Al4Au3MgSr2 (P-4m2), neutral Sr interstitial, 30-atom supercell, elemental reference states; r2SCAN; E_f: 2.73 eV
InNTi3 (C2/m); r2SCAN; average volume per atom: 15.0 A^3/atom
ScZn3Zr2 (P4/mmm), (110) facet, 9.3-Å-thick slab; r2SCAN+D3(BJ)+SOC (remark: doubtful: it includes the strain energy of another functional's geometry); surface energy: 1.96 J m-2
selenium monosulfide (P1), Cl incorporated on the Se sublattice (site 1 of 3), sublattice concentration 1/12; rVV10; net magnetic moment of the simulation cell (spin only): 1 Bohr magnetons; maximum site-projected spin moment: 0.311 Bohr magnetons
InGaSSe (P3m1), sheet, 1 layer; PBEsol+D3(BJ); mh* (harmonic average over directions): 0.284 m_e
InNbTi2 (P4/mmm); MACE-MPA-0 (machine-learned potential); elastic constant C44: 70.00 GPa; ν (Hill average): 0.324; polycrystalline longitudinal sound velocity: 5.146 km/s; polycrystalline transverse sound velocity: 2.629 km/s; θD from elastic constants: 331.6 K
orthorhombic nickel germanide, (110) facet, 5.8-Å-thick slab; optB86b-vdW; mean density of states in a window of roughly ±0.2 eV centred on EF: 0.545 states/eV per atom
CuGa3Ir4La2 (P-4m2), neutral Ga antisite on the Ir site (site 1 of 3), 30-atom supercell, elemental reference states; r2SCAN; E_f: 0.82 eV
B2Mn2Y (I4/mmm), (100) facet, 5.1-Å-thick slab; LDA; total magnetic moment per atom: 0.62 μB/atom
SrFeN2 (P21/c); r2SCAN; average volume per atom: 14.2 A^3/atom
AuMgZn2 (I-4m2); PET-MAD-S 1.6 (machine-learned potential); frequency of the lowest Γ-point optical mode (negative values denote imaginary frequencies): 93.39 cm-1
Ge2SSe3Y6 (P-1), neutral vacant Y site (next to 3 Ge and 3 Se), 36-atom supercell, elemental reference states; LDA (remark: doubtful: it includes the strain energy of another functional's geometry); E_f: 4.19 eV